First-principles data

According to r²SCAN on r²SCAN+rVV10 geometries, an O atom (in F4HOW; bonded to H and W; donating an H bond to O) of the adsorbed product of the step O-WF5* + H2O → O-WF4(OH)* + HF (earlier: WF6 binds at O-H and loses F as HF) on SiO2(101) (α-cristobalite, single SiOH: 4.9 nm⁻²) (coverage 0.61 per nm²) (remark: the product may have lower forms) has a Bader charge of O (ground state) of -1.12 e, a Bader charge of O (with the core hole, counting its charge) of -0.72 e and an adsorbate's gain of Bader electrons with the core hole (which overstates the charge transfer) of 0.21.